* BAlSbAs (Cm): DFT (r2SCAN) (remark: doubtful: it includes the strain energy of another functional's geometry) ΔE relative to the Pm ordered structure (50% unlike pairs) -39.02 meV per atom